First-principles data

Q: What does GGA-PBEsol give for a (010) slab of Fe$_3$Co (space group Immm, #71) (film 5.9 angstroms in thickness)?
A: The WF is 4.94 eV.

Q: What does GGA-PBEsol give for ZrWC (space group P3m1, #156)?
A: The bulk modulus B is 231 GPa.